Computed values

| crystal | system | functional | remark | ⁶⁷Zn C_Q [MHz] |
|---|---|---|---|---|
| amorphous Ga-Zn oxide (Ga:Zn = 1:5) | Zn atom (bonded to 4 O; 2.95 Å from the defect) at an O vacancy holding one H (charge -1; as H on metal; the missing O was bonded to 1 Ga and 2 Zn; nearest metals Ga at 1.5 Å, Zn at 1.5 Å, Zn at 1.9 Å, Zn at 3.1 Å and Zn at 3.2 Å) | HSE06 on r²SCAN geometries | such values missed their lab check; a learned potential made the glass; it may ionize in a larger cell; metals trap two of the electrons, and in HSE06 such forms are almost never as stable as charge +1 | -32.7 |
| amorphous indium gallium zinc oxide with an atomic ratio of In:Ga:Zn = 2:1:3 | Zn atom (bonded to 4 O at 1.89 to 2.02 Å), defect-free, quenched sample 7 | HSE06 on r²SCAN geometries | such values missed their lab check; a learned potential made the glass | 14.0 |